DFT results

Compound, Space group, Theory, Remark, Energy of mixing from Y3Sb2Se and Y3As2Se in the Immm structure [meV/atom]
Y3SbAsSe, "C2, no. 5", revTPSS, doubtful: it includes the strain energy of another functional's geometry, 15.43
Y6Sb3AsSe2, "C2, no. 5", optB88-vdW, doubtful: it includes the strain energy of another functional's geometry, 9.468